First-principles data

## Pt-Ag-Hg-Cu compound PtAg2Hg2Cu3 [Pmmm]
r2SCAN-L results
remark: doubtful: it includes the strain energy of another functional's geometry
energy of mixing from PtHg4Cu3 and PtAg4Cu3 in the Pmmm structure: -23.28 meV/atom

## Pt-Ag-Hg-Cu compound PtAg3HgCu3 [Pmmm]
SevenNet-0 (machine-learned potential) results
remark: doubtful: the cell and its end members may not have kept one structure
energy of mixing from PtHg4Cu3 and PtAg4Cu3 in the Pmmm structure: 2.433 meV/atom

## Pt-Ag-Hg-Cu compound PtAgHg3Cu3 [Pmmm]
r2SCAN-L results
remark: doubtful: it includes the strain energy of another functional's geometry
energy of mixing from PtHg4Cu3 and PtAg4Cu3 in the Pmmm structure: -9.798 meV/atom